With r2SCAN on r2SCAN+rVV10 geometries, we obtain for an N atom (bonded to 2 C and Ti, and to Ti of the surface; one of 2 alike) of intact adsorbed Ti(NMe2)4 on clean C54 TiSi2(001) surface (adsorption density 0.64 nm⁻²) (remark: the thin slab distorts; the surface is metastable, as it has a lower form; partly dissociated, with a bond stretched by over 18%) a ground-state q_Bader(N) of -1.26 e, a Q_Bader of N (final state, incl. core-hole charge) of -1.21 e and a Bader electron gain ΔN of the adsorbate in response to core ionization (overestimates the transferred charge) of 0.60.

With r2SCAN on r2SCAN+rVV10 geometries, we obtain for an N atom (in NH2; bonded to 2 H, and to 2 W of the surface) of the adsorbed product of the step NH3 → NH2* + H* (NH3 dissociates at a bond to H) on clean W(110) surface (adsorption density 0.88 nm⁻²) (remark: the product may have lower forms) a ground-state q_Bader(N) of -1.38 e, a Q_Bader of N (final state, incl. core-hole charge) of -1.34 e and a Bader electron gain ΔN of the adsorbate in response to core ionization (overestimates the transferred charge) of 0.50.